crystal, symmetry, case, method, largest lasting moment of a d shell in the paramagnet [μB], largest instantaneous moment of a d shell [μB]
FeZnO3, "R-3, no. 148", "mercury substituting for zinc, 1 out of 8", PBEsol+DMFT, 4.616, 4.652
FeCo4Pt, "P6/mmm, no. 191", -, PBEsol+DMFT, 2.253, 2.614